Computed values

Task: estimate the vdW-DF3-opt1 result for Cu substituting for Pd in Mg4Pd3 (space group R-3) (1 in 12) (remark: doubtful).
Answer: density of states within about 0.4 eV of the Fermi level 0.376 states/eV per atom

Task: estimate the PBEsol result for Be₃Nb (space group R3̄m).
Answer: density of states within about 0.4 eV of the Fermi level 0.333 states/eV per atom

Q: What does HSE06 give for Ta₆CrAlC₄ (space group P6̄m2)?
A: The density of states within about 0.4 eV of the Fermi level is 0.224 states/eV per atom.

Task: estimate the PBEsol result for a Ge-for-Ga substitution (Ge_Ga) in AuZn₄Ga (space group P4/mmm) (1-in-4 replacement).
Answer: density of states within about 0.4 eV of the Fermi level 0.238 states/eV per atom

Task: estimate the PBEsol result for ScCu2Si (space group Cmcm).
Answer: density of states within about 0.4 eV of the Fermi level 0.441 states/eV per atom

Q: What does r2SCAN give for Rh₄ScSn₇ (space group Amm2) (distant pair)?
A: The density of states within about 0.4 eV of the Fermi level is 0.398 states/eV per atom and the interaction energy of the pair (negative for attraction) is 0.145 eV.

Task: estimate the BEEF-vdW result for neutral antisite Rh on the Ga sublattice (Rh_Ga) (next to 3 Pd, 2 Rh and 6 Ti) in Ti₂RhPdGa₂ (space group P6̄m2) (36 atoms per supercell).
Answer: density of states within about 0.4 eV of the Fermi level 0.655 states/eV per atom

Task: estimate the r2SCAN result for neutral antisite Co on the Pd sublattice (Co_Pd) (next to 10 Co and 2 Pd) in Co₅Pd₃ (space group I4/mmm) (32 atoms per supercell).
Answer: density of states within about 0.4 eV of the Fermi level 0.856 states/eV per atom, spin polarisation near the Fermi level -69.57 %, net spin moment of the cell 44.96 μB and largest spin moment on one atom 2.126 μB